Calculated properties

DFT (r2SCAN) run on ScMnGa5 (P4/mmm) finished: electric field gradient V_zz at Sc = -1.55 ×10²¹ V/m², electric field gradient asymmetry η at the scandium nucleus = 0.00, magnitude of the Sc quadrupole coupling constant = 8.22 MHz, max. NQR freq. (Sc) = 1.76 MHz, electric field gradient V_zz at Mn = 0.58 ×10²¹ V/m², electric field gradient asymmetry η at the manganese nucleus = 0.00
DFT (r2SCAN) run on Sr2LaPd (P4/nmm) finished: electric field gradient V_zz at La = 3.79 ×10²¹ V/m², electric field gradient asymmetry η at the lanthanum nucleus = 0.00, magnitude of the La quadrupole coupling constant = 18.9 MHz, max. NQR freq. (La) = 4.04 MHz, electric field gradient V_zz at Pd = -4.39 ×10²¹ V/m², electric field gradient asymmetry η at the palladium nucleus = 0.00
DFT (r2SCAN) run on Ca3Mg4Pd4 (Immm) finished: electric field gradient V_zz at Mg = -0.52 ×10²¹ V/m², electric field gradient asymmetry η at the magnesium nucleus = 0.32, magnitude of the Mg quadrupole coupling constant = 2.48 MHz, max. NQR freq. (Mg) = 0.731 MHz
r2SCAN+rVV10 run on antiperovskite La3SnN finished: electric field gradient V_zz at La = -28.1 ×10²¹ V/m², electric field gradient asymmetry η at the lanthanum nucleus = 0.00, magnitude of the La quadrupole coupling constant = 140 MHz, max. NQR freq. (La) = 30.0 MHz, electric field gradient V_zz at Sn = 0.00 ×10²¹ V/m², electric field gradient V_zz at N = 0.00 ×10²¹ V/m²
DFT (r2SCAN) run on NbFeRh6 (P4/mmm) finished: electric field gradient V_zz at Nb = -1.58 ×10²¹ V/m², electric field gradient asymmetry η at the niobium nucleus = 0.00, magnitude of the Nb quadrupole coupling constant = 12.2 MHz, max. NQR freq. (Nb) = 2.04 MHz, electric field gradient V_zz at Fe = 0.54 ×10²¹ V/m², electric field gradient asymmetry η at the iron nucleus = 0.00
DFT (r2SCAN) run on Y3Mg3PtGa2 (P-62m) finished: electric field gradient V_zz at Ga = -3.77 ×10²¹ V/m², electric field gradient asymmetry η at the gallium nucleus = 0.00, magnitude of the Ga quadrupole coupling constant = 15.6 MHz, max. NQR freq. (Ga) = 7.80 MHz
DFT (r2SCAN) run on CaAg2SnSe4 (Imma) finished: electric field gradient V_zz at Ca = -0.45 ×10²¹ V/m², electric field gradient asymmetry η at the calcium nucleus = 0.76, magnitude of the Ca quadrupole coupling constant = 0.442 MHz, max. NQR freq. (Ca) = 0.089 MHz, electric field gradient V_zz at Sn = -5.21 ×10²¹ V/m², electric field gradient asymmetry η at the tin nucleus = 0.01
DFT (r2SCAN) run on BaNi2Ge2 (Pnma) finished: electric field gradient V_zz at Ba = -11.9 ×10²¹ V/m², electric field gradient asymmetry η at the barium nucleus = 0.98, magnitude of the Ba quadrupole coupling constant = 67.9 MHz, max. NQR freq. (Ba) = 39.0 MHz, electric field gradient V_zz at Ni = 2.53 ×10²¹ V/m², electric field gradient asymmetry η at the nickel nucleus = 0.87